Simulation summary

Task: estimate the r²SCAN result for NiLaSb in No. 109.
Answer: wavelength (dip in reflectance) 460 nm and reflectance (dip in reflectance) 34 %

Q: What does r²SCAN give for MgHf2ZrRh4 in R-3m?
A: The unscreened plasma energy of free electrons is 4.87 eV, the least unscreened plasma energy over polarisations is 4.79 eV, the lowest plasmon is 12.58 eV, the sunlight absorbed by an opaque piece is 47 %, the daylight through a 10 nm film is 42 % and the width of hyperbolic range is 0.00 eV.

Q: What does r²SCAN give for InRuKH₆ in No. 149?
A: The hole mass (in the ab plane) is 6.9 m_e.

Q: What does r²SCAN+U give for RhCoSr₂O₆ in No. 12?
A: The resistivity times mean free path along worst axis is 47.9 ×10⁻¹⁶ Ω m² and the spin polarisation of current is -100 %.